compound & system & functional & remark & result \\
\hline
the reaction cyclo[CH2CH2CH2CH2CH2]* → cyclo[CH2CH2CH2CH2CH]* + H* on Si/Ti-terminated C54-TiSi2(131) (axes a < b < c) & - & rev-vdW-DF2 & not checked against measurements & reaction energy (each species adsorbed separately) 0.12 eV \\
amorphous In2O3 (a-In2O3) & In atom (bonded to 5 O; to 6 O without the defect; 2.24 Å from the defect) at an O vacancy (charge +2; the missing O was bonded to 4 In; nearest metals In at 2.2 Å, In at 2.6 Å, In at 2.7 Å, In at 2.8 Å and In at 3.6 Å) & r²SCAN & such values missed their lab check, which had only other elements; a learned potential made the glass; includes a lasting rearrangement of the glass & quadrupole coupling C_Q of ¹¹⁵In 163 MHz; field-gradient asymmetry η 0.34 \\
bare (111)-oriented copper surface & surface Cu atom (bonded to 9 Cu, and to Ta of the adsorbate; 0.1 Å above the adsorbate-free surface's top heavy atom) beside the adsorbed product of the step Ta(NMe2)5 → Ta(NMe2)4* + NMe2*, adsorbed at a surface density of 1.14 × 10¹⁴ per cm² & r²SCAN on r²SCAN+rVV10 geometries & the product may have lower forms & Bader charge of Cu (ground state) -0.17 e; Bader charge of Cu (with the core hole, counting its charge) 0.28 e \\
gaseous Ni(C7H14NS2)2 (C7H14NS2 has SMILES CCCCN(CC)C(=S)[S-]) & corresponding to the crystal of space group P21/c with a primitive cell of 2 formula units & rev-vdW-DF2 & - & lowest harmonic wavenumber 11 cm-1 \\
AlN & nearest-neighbor Zn_Al–Ca_Al pair, charge +1, spin 3/2, about Cs symmetry, nucleus: N with 2 Al at 1.86 Å, 1 Zn at 2.07 Å and 1 Ca at 2.19 Å, 3.74 Å from the atom with the most spin & r²SCAN on HSE06 geometries & a state with opposed spins is lower; the ground state is unsure & quadrupole coupling eQVzz/h of ¹⁴N 4.83 MHz; net spin on the atom (in its Voronoi cell) 0.643 electrons \\
gaseous Mn(CO)2(NH3) & name: amminedicarbonylmanganese & ωB97M-V//ωB97X-D3(BJ) & not checked against measurements; spin-contaminated; a ground state's spin is unsure & adiabatic electron affinity 0.27 eV \\
gaseous ZrH(vinyl)3 & name: hydridotrivinylzirconium & binary-encounter-Bethe (BEB) theory on Hartree-Fock orbitals with an ωB97M-V threshold & not checked against measurements & electron-impact ionization rate coefficient (Maxwellian electrons, kT = 2 eV) 7e-16 m³/s; electron-impact ionization rate coefficient (Maxwellian electrons, kT = 3 eV) 5.2e-15 m³/s; electron-impact ionization rate coefficient (Maxwellian electrons, kT = 5 eV) 3.1e-14 m³/s; electron-impact ionization rate coefficient (Maxwellian electrons, kT = 10 eV) 1.5e-13 m³/s \\
reaction CoCp2* → Co(cyclo[CCHCHCHCH])(Cp)* + H* on Co/Si-terminated CoSi(100) precovered with 14.1 Si per nm² & surface cell area 1.56 nm² & harmonic transition-state theory on RPBE//rev-vdW-DF2 & may be too fast, as any rise to the separated fragments isn't counted & log10 of the forward rate constant in s⁻¹ (200 °C) 3.3; log10 of the forward rate constant in s⁻¹ (300 °C) 4.9; log10 of the forward rate constant in s⁻¹ (400 °C) 6.1; log10 of the reaction probability per collision from the gas (300 °C) -11.1 \\